* Fe<sub>2</sub>(SeO<sub>3</sub>)<sub>3</sub> (P6<sub>3</sub>/m, hexagonal): LDA spin magnetic moment of Fe 0.84 μ_B